Computed values

- bare Mo(110) versus amorphous SiO2 with 4.1 Si-CH3 per nm², initial uptake of MoCl5 after the inhibitor aniline (100 Pa; a layer with a one-molecule gap in each cell wherever it stays), precursor pressure of 10 Pa: transition-state theory on optB88-vdW//r2SCAN+rVV10 (no better than guessing on published processes) (remark: r2SCAN+rVV10 missed its lab check on sticking probabilities; first steps on ideal surfaces, not a film's selectivity; one patch of a glass that a learned potential made; the limits are for a further step that takes 1 s or no time; the slab may have a lower form; this approach missed its lab check on selectivity; uptake on Mo(110) may be too high; uptake on methylated SiO2 is rough) lower limit of log10 of the uptake rate on Mo(110) over that on methylated SiO2 (250 °C) 17.0, lower limit of log10 of the uptake rate on Mo(110) over that on methylated SiO2 (400 °C) 14.4, lower limit of log10 of the uptake rate on Mo(110) over that on methylated SiO2 (550 °C) 12.6, upper limit of log10 of the uptake rate on Mo(110) over that on methylated SiO2 (250 °C) 20.6, upper limit of log10 of the uptake rate on Mo(110) over that on methylated SiO2 (400 °C) 17.2, upper limit of log10 of the uptake rate on Mo(110) over that on methylated SiO2 (550 °C) 15.0